Calculated properties

## Sr2NiMoO6 (Fm-3m)
r2SCAN meta-GGA results
magnetic moment: 0.2 μB/atom